Computed values

1. α-cristobalite SiO2(101) with 4.9 OCH3 per nm², recoil ejection of O(CH3) from the surface, kick along the outward normal to the group O(CH3) as a whole, which has 1 O-Si bond to the surface and whose O lies 1.83 Å below the highest atom, 1.63 nm² cell at 0 K, one trajectory after a recoil of 7.224 eV: r2SCAN molecular dynamics perpendicular kinetic energy E⊥ of O(CH3) at 177.69 fs 0.19 eV